Calculated properties

compound	theory	result
hexagonal CdSe(10-10) on tetragonal BaS₃(100)	r²SCAN+rVV10 with HSE06 band edges	valence band offset ΔEv (positive if lower in BaS₃) 0.08 eV; conduction band offset ΔEc (positive if lower in BaS₃) -0.92 eV
Pm-3m Ca3PN(110) on F-43m ZnS(110)	r²SCAN+rVV10 with HSE06 band edges	valence band offset ΔEv (positive if lower in ZnS) 2.02 eV; conduction band offset ΔEc (positive if lower in ZnS) 0.23 eV